DFT results

Crystal & Space group & Case & Theory & Remark & Result \\
\hline
alpha-Ga4GeO8 & - & 600 K & r2SCAN & - & lattice thermal conductivity (κl) along [100] 4.5 W/(m K); LTC along the b-axis 10 W/(m K); c-axis lattice thermal conductivity 5.7 W/(m K) \\
Na2TiOS2 & P21/c & - & r2SCAN & - & ε(0) 7.8 \\
ZnCdS2 & P-4m2 & 600 K & r2SCAN & - & grain-interior phonon thermal conductivity parallel to a at 100 nm grain size 3.6 W/(m K); lattice thermal conductivity κL of an individual 100 nm crystallite along the b axis 3.6 W/(m K); single-grain lattice thermal conductivity κl (c axis, 100 nm grain) 2.8 W/(m K) \\
cubic PtK2Br6 & Fm-3m & - & r2SCAN+SOC & The undoped crystal's own electrons and holes change the coefficient by 10 μV/K or more up to 10¹⁸ per cm³ at 900 K, and the second set's often at heavier doping and lower temperature too. Those values hang on the gap, and on giving electrons and holes the same relaxation time. r2SCAN usually makes a gap too narrow. HSE06 gives these bands a gap of 1.94 eV & Seebeck coefficient S of the undoped material at 600 K -630 uV/K; Seebeck coefficient S of the undoped material at 900 K -469 uV/K \\
GaGeAsS & P3m1 & 300 K & r2SCAN+rVV10 & - & percentage ratio of third-order to harmonic forces under classical thermal sampling 16; percentage contribution of four-phonon processes to the scattering of heat-carrying phonons 8; coherences' conductivity κC as a percentage of total lattice thermal conductivity 0.00 \\
SrGeN2 & I-42d & - & r2SCAN & signs depend on the cell's orientation & Pockels coefficient r63 -3.33 pm/V; Pockels coefficient r41 -2.59 pm/V \\
SrRbPO4 & Pnma & electrons & HSE06+SOC & - & absolute Seebeck coefficient S(T = 900 K) at doping level N = 1e+18 cm⁻³ -531 uV/K; absolute Seebeck coefficient S(T = 900 K) at doping level N = 1e+19 cm⁻³ -334 uV/K; absolute Seebeck coefficient S(T = 900 K) at doping level N = 1e+20 cm⁻³ -153 uV/K \\
KNaTiO3 & C2/c & - & r2SCAN & - & E above hull 0.0 meV per atom; cohesive energy per atom 5.20 eV atom⁻¹; density 3.07 g/cm³ \\